Calculations on Na2Ba6BiSbO12 in R-3 with GGA-PBE yield a hole conductivity effective mass (directional harmonic mean) of 2.314 m0.
Calculations on tellurium-site antimony in hexagonal bismuth tellurochloride in #186 (doped with 12.5% antimony, biaxially strained by +4.5% in the ordered crystal's own (0001) plane) with PBE+D3(BJ) (remark: doubtful) yield a lattice constant c of 11.47 Å and a volume change per atom of -1.484 %.
Calculations on luzonite AlGa3As4 with GGA-PBE yield a mean atomic volume of 23.9 Å³ per atom.
Calculations on an ultrathin sheet of rhombohedral As1 Bi1 Br1 Na1 in #160 (1-layer-thick film) with HSEsol yield a computed smallest direct gap of 0.895 eV.
With r²SCAN, we obtain for Zr3Ru3VSi2 in P-62m a mean atomic volume of 16.1 Å³ per atom.
Calculations on the (010) orthorhombic Ge1 Ir1 Ni1 Si1 surface in #26 (t_film = 11.8 Å) with GGA-PBEsol (remark: doubtful) yield a DOS near E_F (about ±0.2 eV) of 0.338 states/eV per atom.
With GFN1-xTB (tight binding), we obtain for rhombohedral Ge7 Si5 in #146 a single-crystal elastic constant C13 of 40.55 GPa, a single-crystal elastic constant C33 of 143.9 GPa, a single-crystal elastic constant C44 of 29.10 GPa, a Poisson's ratio (Voigt–Reuss–Hill average) of 0.286 and a Vickers hardness H_V from an empirical formula of 5.627 GPa.
With WC, we obtain for the (010) monoclinic hafnium titanate surface in #14 (t_film = 9.5 Å) an EA of 4.82 eV.